Simulation summary

According to transition-state theory on HSE06-D3(BJ)//r2SCAN+rVV10, the reaction Si3H8(g) + H* → SiH3* + Si2H6(g) (exchange with a surface group; the molecule's Si atom gives one of its own H atoms to the leaving group, and takes the surface's) at a surface Si atom on H-passivated Si(001)-(2×1) (lateral cell area of 2.36 nm²) (remark: not checked against measurements) has a log10 of the reaction rate per free site in s⁻¹ from the gas at 1 Torr and 400 °C of -8.2, a log10 of the reaction rate per free site in s⁻¹ from the gas at 1 Torr and 600 °C of -6.1, a log10 of the reaction rate per free site in s⁻¹ from the gas at 1 Torr and 800 °C of -4.6, a log10 of the reaction rate per free site in s⁻¹ from the gas at 1 Torr and 1000 °C of -3.6, a base-10 logarithm of the rate constant (s⁻¹) at 400 °C, with the adsorbed state as the initial state of -0.9 and a base-10 logarithm of the rate constant (s⁻¹) at 600 °C, with the adsorbed state as the initial state of 2.2.
According to transition-state theory on rev-vdW-DF2//r2SCAN+rVV10, the etch step (*Ge)2(*GeF)GeF + HF(g) → (*Ge)2GeF2 + *GeHF (HF breaking the Ge-Ge dimer bond) on Ge(100)-(2×1), with one F on each dimer atom (1.28 nm² cell) (remark: r2SCAN+rVV10 missed its lab check on barriers) has a log10 of the reaction rate per free site in s⁻¹ from the gas phase at 1 Torr and 25 °C of -8.4, a log10 of the reaction rate per free site in s⁻¹ from the gas phase at 1 Torr and 250 °C of -3.4, a log10 of the reaction rate per free site in s⁻¹ from the gas phase at 1 Torr and 600 °C of -0.6, a log10 of the forward rate constant (s⁻¹) at 25 °C, starting from the adsorbed reactant of -4.1, a log10 of the forward rate constant (s⁻¹) at 250 °C, starting from the adsorbed reactant of 3.2 and a log10 of the forward rate constant (s⁻¹) at 600 °C, starting from the adsorbed reactant of 7.1.
At the transition-state theory on RPBE//r2SCAN+rVV10 level, the reaction GeH4(g) → GeH3* + H* (dissociative adsorption) at the two atoms of one dimer (bare Si and bare Si) on clean Ge(001)-(2×1) with a top layer of Si (lateral cell area of 2.56 nm²) (remark: r2SCAN+rVV10 missed its lab check on barriers) shows a log10 of the reaction rate per free site in s⁻¹ from the gas at 1 Torr and 300 °C of -0.4, a log10 of the reaction rate per free site in s⁻¹ from the gas at 1 Torr and 400 °C of 0.1 and a log10 of the reaction rate per free site in s⁻¹ from the gas at 1 Torr and 500 °C of 0.5.
At the transition-state theory on HSE06-D3(BJ)//r2SCAN+rVV10 with a ωB97M-V cluster correction level, the etch step (*O)3SiH + HF(g) → (*O)2SiHF + *OH (HF breaking the Si-O back bond) on hydroxylated α-cristobalite SiO₂(101) (4.9 OH/nm², single silanols) (1.63 nm² slab model) (remark: r2SCAN+rVV10 missed its lab check on barriers) shows a log10 of the reaction rate per free site in s⁻¹ from the gas phase at 1 Torr and 250 °C of -6.0, a log10 of the reaction rate per free site in s⁻¹ from the gas phase at 1 Torr and 600 °C of -2.6, a log10 of the forward rate constant (s⁻¹) at 25 °C, starting from the adsorbed reactant of -12.7, a log10 of the forward rate constant (s⁻¹) at 250 °C, starting from the adsorbed reactant of -2.0 and a log10 of the forward rate constant (s⁻¹) at 600 °C, starting from the adsorbed reactant of 3.7.